Calculations on the band of the C-H stretch of CH3 bonded to N (mixed with the antisymmetric C-H stretch of CH3 bonded to N; the 2nd highest in wavenumber of 4 such; 2 modes per cell) at the reacting site after the step Hf(NMe2)4 → Hf(NMe2)3* + NMe2* on Ru(0001), with a quarter layer of O in hcp hollows (2×2) (1.0 nm² cell) with rev-vdW-DF2 (remark: not checked against measurements; the product may have lower forms) yield an infrared intensity (per cell, field normal to the surface) of 25 km/mol.
Calculations on an F atom (bonded to C of the surface) of reacted F2 (split into CH3F (with CH3 from the slab, with no bond to the surface) and F (on Si)) on (111) face of silicon in which each topmost atom carries one CH3 (adsorbate coverage of 0.87 per nm²) with r2SCAN on r2SCAN+rVV10 geometries (remark: other products may be lower) yield a Bader charge of F (ground state) of -0.67 e, a Bader charge of F (with the core hole, counting its charge) of 0.07 e and an adsorbate's gain of Bader electrons with the core hole (which overstates the charge transfer) of 0.28.
Calculations on a Hf atom (in C6H17HfN2S; bonded to 2 N and S, and to 2 O of the surface) of the adsorbed product of the step O-Hf(NEtMe)3* + H2S → O-Hf(NEtMe)2(SH)* + HNEtMe (earlier: Hf(NEtMe)4 binds at O-H and loses NEtMe as HNEtMe) on silanol-terminated SiO2 (α-cristobalite, (101) face) with 4.9 single ≡Si–OH sites per nm² (adsorbate coverage of 0.61 per nm²) with HSE06 ΔSCF on r2SCAN+rVV10 geometries (remark: its lab check passed, but had no case like this; its calibration, in a metal, may not carry over; the product may have lower forms; less sure for a transition metal in a compound) yield a core-level Hf 4f7/2 binding energy (from the vacuum level of the adsorbate-free surface, calibrated to one measured line) of 21.03 eV.
Calculations on the gas-phase ion-pair formation e⁻ + AcOnBu → CH3CH2CH2CH2OCO⁺ + CH3⁻ + e⁻ (parent molecule: butyl acetate) with CCSD(T)//ωB97X-D3(BJ) (remark: not checked against measurements) yield a thermochemical threshold energy at 0 K of 10.81 eV.
With DFT-HSE06, we obtain for N_O near the SiO2/Al0.25Ga0.75N polar-face interfaces (1.1 Å inside a-SiO2, from interface 1, the metal face (0001) of Al0.25Ga0.75N against SiO2, site with 1 Al + 1 Si neighbours) (remark: one site in one model) a net spin moment (charge state +1) of 0.00 μB, a length of the N atom's shortest bond, to O (charge state +1) of 1.468 Å and an intrinsic atomic orbital (IAO) charge of the N atom (charge state +1) of -0.58 e.
With HSE06 on r2SCAN geometries, we obtain for a Zn atom (bonded to 6 O; 3.53 Å from the defect) at interstitial H (charge -1; as a hydroxyl; nearest metals Ga at 2.2 Å, Zn at 2.3 Å, In at 2.4 Å, In at 3.0 Å and In at 3.0 Å) in amorphous In-Ga-Zn oxide (In:Ga:Zn = 2:1:1) (remark: such values missed their lab check; a learned potential made the glass; it may ionize in a larger cell; metals trap two of the electrons, and in HSE06 such forms are almost never as stable as charge +1) a quadrupole coupling C_Q of ⁶⁷Zn of 10.3 MHz.
Calculations on the recoil ejection of Cl from the surface of clean Cu(110) + 11.2 Cl/nm² (one trajectory with 4.817 eV imparted along the outward normal to the topmost atom, Cl, held to the surface by 2 Cl-Cu bonds, 0.72 nm² surface cell at 0 K) with r2SCAN molecular dynamics yield a gain in potential energy (at 103.72 fs) of 3.14 eV.
Calculations on AlCl(ads) → Al(ads) + Cl(ads) on RhAl(110) (Al/Rh termination) with 8.9 O nm⁻² preadsorbed (supercell area of 1.01 nm²) with harmonic transition-state theory on RPBE//rev-vdW-DF2 (remark: the surface itself rearranges; the layer rearranges into a higher form than its reference, and a lower one may exist; the saddle has no imaginary mode on a rigid slab; may include a further rebuilding of the surface) yield a log10 of the forward rate constant in s⁻¹ (200 °C) of -6.0, a log10 of the forward rate constant in s⁻¹ (300 °C) of -2.8 and a log10 of the forward rate constant in s⁻¹ (400 °C) of -0.6.
Calculations on a Zn atom (bonded to 5 O; 3.95 Å from the defect) at an O vacancy (charge 0; the missing O was bonded to 1 In and 3 Zn; nearest metals In at 1.4 Å, Zn at 1.9 Å, Zn at 2.0 Å, Zn at 2.2 Å and Zn at 3.2 Å) in amorphous phase of In-Ga-Zn-O with 2:1:3 cation stoichiometry with DFT-r2SCAN (remark: such values missed their lab check; a learned potential made the glass) yield a quadrupole coupling C_Q of ⁶⁷Zn of -30.8 MHz and a field-gradient asymmetry η of 0.51.
Calculations on randomly placed Ti atoms on Sc sites in Al3Sc [Pm-3m] (5.8 per 100 lattice sites, or 23% of the Sc sites) with DFT-PBEsol yield a shortest distance from Ti to the nearest Ti of 4.02 Å, a shortest distance from Ti to the nearest Sc of 4.01 Å, a shortest distance from Ti to the nearest Al of 2.80 Å, a shortest distance from Sc to the nearest Sc of 3.99 Å, a shortest distance from Sc to the nearest Al of 2.83 Å and a shortest distance from Al to the nearest Al of 2.78 Å.
With DFT-r2SCAN, we obtain for tungsten on the Al sublattice at the Σ3 (111)[1-10] symmetric tilt grain boundary in RuAl with the CsCl structure (1.62 solute atoms/nm²) (remark: not checked against measurements; the solute's site lies off the boundary plane) a segregation energy from the same sort of site in bulk RuAl (negative if bound) (most stable site) of 0.69 eV.
Calculations on CH3CH(CH3)OH* → CH3CH(CH2)OH* + H* on Mo(110) already carrying 10.7 × 10¹⁴ F adatoms/cm² (supercell area of 1.12 nm²) with harmonic transition-state theory on optB88-vdW//rev-vdW-DF2 (remark: the same calculation in rev-vdW-DF2 missed its lab check on clean surfaces' barriers; the layer has a lower arrangement that the search missed; the layer rearranges into a higher form than its reference, and a lower one may exist; may be too fast, as any rise to the separated fragments isn't counted) yield a log10 of the forward rate constant in s⁻¹ (200 °C) of -0.7, a log10 of the forward rate constant in s⁻¹ (300 °C) of 1.6 and a log10 of the forward rate constant in s⁻¹ (400 °C) of 3.2.
Calculations on the Os_Ti defect in antiferrodistortive SrTiO3 (net spin moment: 2 μB for charge 0, 1 μB for charge -1) with DFT-r2SCAN (remark: the carrier changes its orbital on the way; depends on the cell's size; may include a distortion of the host itself; such barriers missed their lab check, and real ones can be far lower) yield a classical capture barrier from the configuration-coordinate curves (electron capture at charge 0) of 0.05 eV, a Marcus capture barrier (electron capture at charge 0) of 0.04 eV and a Marcus capture barrier (hole capture at charge -1) of 1.10 eV.
With r2SCAN with semicore states, we obtain for a Zn atom (bonded to 4 O at 1.90 to 2.08 Å) in amorphous phase of In-Ga-Zn-O with 5:1:6 cation stoichiometry (pristine structure from quench run 7) (remark: such values missed their lab check; a learned potential made the glass) a quadrupole coupling C_Q of ⁶⁷Zn of -25.0 MHz.
With DFT-HSE06, we obtain for the Ag_Hf defect in baddeleyite-type HfO2 (charge +2, spin 1/2, about C1 symmetry, nucleus: O with 3 Hf at 2.15 to 2.21 Å, with the most spin) a principal ¹⁷O hyperfine value (smallest in size) of 70.4 MHz, a principal ¹⁷O hyperfine value (middle in size) of 71.1 MHz, a principal ¹⁷O hyperfine value (largest in size) of -288 MHz and a core-polarization part of the isotropic ¹⁷O hyperfine coupling of 102 MHz.
Calculations on vacant O site in amorphous In–Ga–Zn oxide (In:Ga:Zn = 3:2:1) (174-atom model no. 6) with r2SCAN + transition-state theory (remark: a learned potential made the glass; not checked against measurements; corrected for the glass's own relaxation) yield an activation energy of the defect's diffusivity (charge +2, 100 to 400 °C) of 1.40 eV and a log10 of the diffusivity's Arrhenius prefactor in cm²/s (charge +2, 100 to 400 °C) of 0.5.